Calculated properties

| Crystal | Symmetry | Functional | Shear modulus μ [GPa] | Young's modulus (Y) [GPa] |
|---|---|---|---|---|
| BaMg2GaAlN4 | No. 10 | r2SCAN | 83 | 206 |